Computed values

TiW2CrN2 [P4mm]; DFT-PBEsol; cell volume per atom 11.0 Å3/atom
Ag3HfF7 [Cm], under uniaxial strain of +2.4% in the [100] direction; DFT-HSE06; calculated min. direct gap 3.482 eV
Ta7Cr [C2/m]; DFT-r2SCAN; N(E) within ~0.2 eV of E_F 1.081 states/eV per atom
Pb5Se4Te [I4/m]; r²SCAN+rVV10; hole conductivity effective mass (directional harmonic mean) 0.128 m_0